| Compound | Symmetry | Method | Remark | Result |
|---|---|---|---|---|
| CdAg2SiSe3S | Cm, no. 8 | HSE06 + spin-orbit coupling | - | intrinsic conductivity per unit relaxation time (σ/τ) at T = 900 K 0.00051 ×10¹⁸ per Ω m s |
| BiSb3Te6 | Cm, no. 8 | r2SCAN + spin-orbit coupling | The undoped crystal's own electrons and holes change the coefficient by 10 μV/K or more up to 10¹⁸ per cm³ at 300 K, up to 10¹⁹ at 600 K and up to 10²⁰ at 900 K, and the second set's often at heavier doping and lower temperature too. Those values hang on the gap, and on giving electrons and holes the same relaxation time. r2SCAN usually makes a gap too narrow. HSE06 gives these bands a gap of 0.12 eV | σ/τ (no doping, third principal direction, T = 300 K) 0.15 ×10¹⁸ per Ω m s; σ/τ (no doping, third principal direction, T = 600 K) 1.2 ×10¹⁸ per Ω m s; σ/τ (no doping, third principal direction, T = 900 K) 3.0 ×10¹⁸ per Ω m s |